Computed values

According to HSE06 on r²SCAN geometries, an O atom (bonded to 4 In; 3.39 Å from the defect) at interstitial H (charge -1; as H on metal; nearest metals In at 1.8 Å, In at 1.9 Å, In at 3.1 Å, In at 3.3 Å and Ga at 3.4 Å) in a-InGaZnO (In:Ga:Zn = 3:1:1) (remark: such values missed their lab check; a learned potential made the glass; usually not the lowest form at this charge) has a ¹⁷O quadrupolar coupling constant C_Q of 2.10 MHz.
At the RPBE//r²SCAN+rVV10 level, the reaction O-H* + O-Ti(OMe)3* → (O)2Ti(OMe)2* + MeOH (later ligand exchange; following O-H* + Ti(OMe)4 → O-Ti(OMe)3* + MeOH; the grafted Ti is bonded to one O and one OH of the surface) on hydroxylated anatase TiO2(001) (4.7 terminal OH nm⁻²) (surface supercell of 1.28 nm²) (remark: r2SCAN+rVV10 missed its lab check on barriers; may be largely strain; other bonds change too) shows an energetic span δE, max(E_j − E_i) with state j after state i, desorption included of 1.00 eV.
According to ωB97M-V//ωB97X-D3(BJ), the vapor-phase conversion of RhCl(CO)2 into RhH(PH2)Cl(CO)2 via PH3 oxidative addition (remark: this method missed its lab check on transition metals' reaction enthalpies; a species has a lower, rearranged form; the bond is only partly broken in the product) has a Δ_rH(298 K) of -49.9 kJ mol⁻¹, a molar Gibbs energy change on reaction at 100 °C and a pressure of 1 bar of 6.1 kJ mol⁻¹, a molar Gibbs energy change on reaction at 200 °C and a pressure of 1 bar of 21.4 kJ mol⁻¹, a molar Gibbs energy change on reaction at 300 °C and a pressure of 1 bar of 36.4 kJ mol⁻¹ and a molar Gibbs energy change on reaction at 400 °C and a pressure of 1 bar of 51.3 kJ mol⁻¹.
According to r2SCAN meta-GGA, an O atom (bonded to 3 In and 1 Zn; 3.32 Å from the defect) at an O vacancy with one H 2.6 Å away (charge -1; as H on metal; the missing O was bonded to 3 In; the metals nearest to the vacant site are In at 1.9 Å, In at 2.2 Å, In at 2.3 Å, In at 2.9 Å and Zn at 3.2 Å) in a-InGaZnO (In:Ga:Zn = 10:1:1) (remark: such values missed their lab check; a learned potential made the glass; it may ionize in a larger cell; metals trap two of the electrons, and in HSE06 such forms are almost never as stable as charge +1) has a ¹⁷O quadrupolar coupling constant C_Q of 1.66 MHz and an electric field gradient asymmetry parameter of 0.50.
According to r²SCAN on HSE06 geometries, a Li–Li defect pair (LiGa–LiGa) in beta-gallium sesquioxide (charge -1, spin 1/2, on the Ga site with 4 O at a mean 1.84 Å and the Ga site with 4 O at a mean 1.84 Å, about C2 symmetry, nucleus: Ga with 4 O at 1.83 to 1.86 Å, 1.84 Å from the atom with the most spin, mean of 2 alike) (remark: the isotropic part lacks core polarization; in a test radical the isotropic part was over 25% off the all-electron value) has an isotropic hf interaction constant a of ⁶⁹Ga of -70.9 MHz and a Ga-69 dipolar hyperfine constant A_dip (A∥ = A_iso + 2A_dip) of 1.41 MHz.
At the PW6B95-D3(BJ)//ωB97X-D3(BJ) level, the gas-phase protolysis Pt(CH3)(NH2)2Cp + NH3 → Pt(NH2)3Cp + CH4 (remark: the same calculation in ωB97M-V missed its lab check on transition metals' reaction enthalpies; a ground state's spin is unsure) shows a Δ_rH(298 K) of 29.4 kJ mol⁻¹.
According to TASK, Ga replacing Hf near the interface of an amorphous HfO2 layer on amorphous InGaZnO4 (layer: amorphous HfO2, distance from interface 2: 1.7 Å, bonded atoms: 6 O) (remark: one site in one model; involves a charge at which the stack's own anions bond to each other; the same calculation in HSE06 missed its lab check) has a (+1/-1) charge transition level above the VBM of amorphous InGaZnO4 of 0.88 eV.
According to r²SCAN+rVV10, a C atom (bonded to 3 H and Al; one of 3 alike) of intact adsorbed AlMe3 on (111)-oriented TiN with one NH on every N site of the next growth layer (at a coverage of 1.08/nm²) (remark: an idealized termination) has a r(C-H) of 1.10 Å, a r(C-Al) of 2.00 Å and a height along the surface normal, measured from the adsorbate-free slab's topmost heavy atom of 2.9 Å.
According to HISS, a regular Sn-Al bond with added 2 H near the interface of amorphous Al2O3 on SnO(001) (0.7 Å into the SnO from interface 1) (remark: one site in one model; shallow levels aren't counted; the passivant doesn't stay bonded at the defect; the defect moves or rebonds away from this site) has an equilibrium defect charge state across the full band gap of SnO of 2 e.
At the harmonic transition-state theory on RPBE//rev-vdW-DF2 level, the step 1,3-cyclohexadiene* → cyclo[CH2CHCHCHCHCH]* + H* on Ir(111) bearing a precoverage of 5.8 CO per nm² (1.03 nm² cell, chd: 1,3-cyclohexadiene) (remark: the layer rearranges into a higher form than its reference, and a lower one may exist; may be too fast, as any rise to the separated fragments isn't counted; the reactant is unbound in this method, so this means little) shows a log10(k_f/s⁻¹) at 200 °C of 6.0, a log10(k_f/s⁻¹) at 300 °C of 7.2 and a log10(k_f/s⁻¹) at 400 °C of 8.1.
At the r2SCAN meta-GGA level, the (10-11) facet of zirconium boride (ZrB2) in P6/mmm (AlB2-type structure, 17.4 Å slab, relaxed in the 1×1 cell, cut between atomic planes 1.45 Å apart, with B outermost on both sides, for the outermost B atom) shows an out-of-plane displacement Δz from the bulk site (positive outward) of -0.14 Å, a magnitude of the lateral shift from the unrelaxed bulk position of 0.12 Å, a q_Bader of -0.93 e and a shortest B-B interatomic distance of 1.772 Å.
At the DD-r²SCAN level, a vacancy of Si in ZrSiO4 in I41/amd (net spin 0 μB at charge -2 and 1 μB at charge -3, in a metastable form at charge -3) (remark: one charge is never the lowest (negative U); such values missed their lab check) shows a vertical optical emission energy, conduction band to defect, charge -2 before capture of 0.33 eV, a vertical defect-to-conduction-band transition energy, initial charge -3 of 2.34 eV, a vertical emission energy for radiative hole capture at charge state -3 of 5.34 eV and a vertical optical transition energy for hole ionization at q = -2 of 7.35 eV.